With r²SCAN, we obtain for orthorhombic Sc2PSbO8 in Cmmm a mean electron mass of 0.40 m_e. Calculations on rhombohedral CaRb2Se2O8 in R-3m (biaxially strained by -0.75% in the (0001) plane) with GLLB-SC yield a mean electron mass of 0.62 m_e. With PBEsol, we obtain for tetragonal NbLaO4 in I41/amd a mean electron mass of 1.10 m_e. Calculations on orthorhombic Na6Cs3SbAs2O12 in I222 with r²SCAN yield a mean electron mass of 0.53 m_e. Calculations on Sc2S3 in Fddd (+1.6% uniaxial strain along [001]) with PBEsol (remark: doubtful) yield a mean electron mass of 0.42 m_e. With PBEsol, we obtain for trigonal Mo2HfSe8 in P-3m1 (remark: doubtful: the gap is so narrow that the bands may be inverted) a mean electron mass of 0.72 m_e. Calculations on C5H10N2Te2 in C2/c (at 4 GPa) with rVV10 yield a mean electron mass of 1.19 m_e. With r²SCAN, we obtain for monoclinic PbSbSe2I in C2/m (at 4.5 GPa) a mean electron mass of 0.25 m_e. Calculations on tetragonal CH4N2Se in P-421m with HSE06+D3 yield a mean electron mass of 1.71 m_e. With rev-vdW-DF2, we obtain for hexagonal BN in P-6m2 (+3% strain along [1-100], no Poisson relaxation) (remark: doubtful) a mean electron mass of 0.77 m_e. Calculations on HBr phase III in Cmc21 ((001) biaxial strain, ε_∥ = +2.4%, ε_⊥ = 0) with PBEsol+D3(BJ) yield a mean electron mass of 0.37 m_e. Calculations on rhombohedral InScY2O6 in R-3 with LDA+U yield a mean electron mass of 0.43 m_e. Calculations on orthoenstatite-type MgGeO3 with r²SCAN+D3(BJ)-ATM yield a mean electron mass of 0.39 m_e. With PBEsol, we obtain for tetragonal VTaCu6Te8 in P-4m2 ((110) biaxial strain, ε_∥ = +3%, ε_⊥ = 0) a mean electron mass of 1.14 m_e. Calculations on t-VLaO4 (+2% strain along [100], no Poisson relaxation) with SOGGA yield a mean electron mass of 1.20 m_e. With TASK, we obtain for orthorhombic Ca2Mg2CsAs3 in Pmmm a mean electron mass of 0.43 m_e. With r²SCAN+rVV10, we obtain for triclinic WOBr2I2 in P1 a mean electron mass of 0.49 m_e. With TASK, we obtain for SnGe3Se3Te in Amm2 a mean electron mass of 0.70 m_e. With HSE06, we obtain for monoclinic Bi4CsTe6 in C2/m (biaxially strained by +1% in the (100) plane) a mean electron mass of 0.27 m_e. Calculations on ZnN6 in C2 (-2% biaxial strain in the (001) plane) with AM05 (remark: doubtful) yield a mean electron mass of 1.59 m_e. With mBJ, we obtain for monoclinic SnCd4SiO8 in P2/m a mean electron mass of 0.29 m_e. With rSCAN, we obtain for B5AlN4P2 in R3 (+1% biaxial strain in the (0001) plane, other dimensions held) a mean electron mass of 0.71 m_e. With PBEsol, we obtain for orthorhombic Bi2Se3 in Pnma (+2.25% shear strain between [010] and [001]) a mean electron mass of 0.19 m_e. When unstrained Bi2Se3 (trigonal, R-3m) is measured, the electron mass is 0.15 m_e (density-of-states). Calculations on tetragonal In2Ca3O5Se in P4/mmm with r²SCAN yield a mean electron mass of 0.24 m_e.